Computed values

* K3NO4 in Pnma: r2SCAN electronic dielectric constant 2.45, ε_ionic 4.43, optical index n 1.57, n_max − n_min 0.006, reflectance R (hν < Eg) 0.049, electronic contribution to the polarizability 9.52 Å³ per formula unit